DFT results

| Formula | Symmetry | System | Theory | Remark | Result |
|---|---|---|---|---|---|
| bare In0.5Ga0.5As(110) | - | Cl atom (bonded to Hf; one of 2 alike) of intact adsorbed HfCl4, coverage 0.69 per nm² | r2SCAN ΔSCF on r2SCAN+rVV10 geometries | its lab check passed, but had no case like this; the alloy is an ordered stand-in | core-level Cl 2p3/2 binding energy (from the vacuum level of the adsorbate-free surface, calibrated to one measured line) 203.60 eV |
| amorphous In-Zn-O with In:Zn = 5:1 | - | O atom (bonded to 4 In; 3.84 Å from the defect) at interstitial H (charge -1; as H on metal; nearest metals In at 1.8 Å, In at 1.9 Å, In at 2.1 Å, Zn at 3.1 Å and In at 3.4 Å) | r²SCAN | not checked against measurements; a learned potential made the glass; the structure isn't a minimum in HSE06; usually not the lowest form at this charge; without the cell's charged background, about 0.2 eV higher per unit of positive charge; with the core hole its sign may differ | initial-state O 1s binding-energy shift (relative to its element's mean in the defect-free film) -0.30 eV; initial-state O 1s binding-energy shift (relative to the same atom without the defect) -0.05 eV |
| amorphous In-Zn-O with In:Zn = 1:2 | - | In atom (bonded to 5 O; 2.75 Å from the defect) at an O vacancy (charge +2; the missing O was bonded to 1 In and 3 Zn; nearest metals Zn at 2.5 Å, In at 2.8 Å, Zn at 2.9 Å, Zn at 3.0 Å and Zn at 3.1 Å) | HSE06 on r2SCAN geometries | such values missed their lab check, which had only other elements; a learned potential made the glass; the sign means little, as η is near 1 | quadrupole coupling C_Q of ¹¹⁵In 201 MHz |
| cubic Y2O3 | Ia-3 | Si on Y's site next to interstitial O, in its lowest form at each charge | r²SCAN | the pair may not be bound; not checked against measurements | lowest principal value of the elastic dipole (positive if it expands the crystal) (charge -3, Fermi level at the valence band top) 3.1 eV; middle principal value of the elastic dipole (positive if it expands the crystal) (charge -3, Fermi level at the valence band top) 7.0 eV; highest principal value of the elastic dipole (positive if it expands the crystal) (charge -3, Fermi level at the valence band top) 17.8 eV |
| ferroelectric o-phase (Pca21) HfO2 (001) layer between two grounded W (110) contacts | - | 8 cation planes thick, bcc W strained to fit the film, abrupt single-domain model, polarization counted from cubic fluorite, with 1/2 H added for each outermost cation at its top interface, at the top electrode | PBEsol with a finer k-mesh on r2SCAN+rVV10 geometries | the same calculation in r2SCAN+rVV10 missed its lab check; includes any change in the interface's bonding | change in the electron barrier on polarization switching (pointing away from the electrode minus toward it) -0.19 eV |
| outward diffusion of F at the N-terminated ε-TaN(10-11) surface | - | 1.2 F atoms/nm², from its most stable site up to 2.15 Å deep to that on the surface | BEEF-vdW on rescaled rev-vdW-DF2 geometries | not checked against measurements; metastable, as a structure with a displaced host atom lies lower; the saddle leads to a state with a displaced host atom; not the effective barrier, as the route passes a lower minimum that would trap the atom | energy of the saddle point relative to the starting site (without zero-point energy) 0.66 eV |
| wurtzite AlN | - | Sb at the N position (SbN), charge +2, spin 1, about Cs symmetry, nucleus: Al with 4 N at 1.84 to 1.95 Å and 1 Al at 2.58 Å, 4.68 Å from the atom with the most spin, mean of 2 alike | HSE | the isotropic part lacks core polarization | isotropic ²⁷Al hyperfine coupling a 5.61 MHz; axial ²⁷Al hyperfine coupling b (A∥ = a + 2b) 1.27 MHz |
| zircon-type HfSiO4 | - | Al–Al defect pair (AlSi–AlSi), charge -1, spin 1/2, about Cs symmetry | DD-PBE0 on HSE06 geometries | this charge is never the stable one | net spin on all the Al atoms -0.01 electrons; net spin on all the Hf atoms -0.02 electrons; net spin on all the O atoms 1.03 electrons; net spin on all the Si atoms 0.00 electrons |